cubic ordered Zr₀.₁₂₅Ti₀.₈₇₅N (Fm3̄m, No. 225) | DFT-r2SCAN (remark: metallic, and in good metals electrons carry most of the heat) | electronic contribution to the thermal conductivity at 300 K (Wiedemann–Franz law): 36 W/mK | B/G: 1.53 | longitudinal elastic wave velocity (vl): 9.76 km/s | S-wave velocity VS: 5.76 km/s | mean sound velocity vm: 6.39 km/s | Debye characteristic temperature: 887 K | lower limit of lattice thermal conductivity: 2.6 W/mK
cubic Zn₃Ni₂Si (Fd3̄m, No. 227) | DFT-r2SCAN (remark: metallic, and in good metals electrons carry most of the heat) | electronic contribution to the thermal conductivity at 300 K (Wiedemann–Franz law): 54 W/mK | B/G: 2.16 | longitudinal elastic wave velocity (vl): 5.68 km/s | S-wave velocity VS: 3.04 km/s | mean sound velocity vm: 3.39 km/s | Debye characteristic temperature: 437 K | lower limit of lattice thermal conductivity: 1.2 W/mK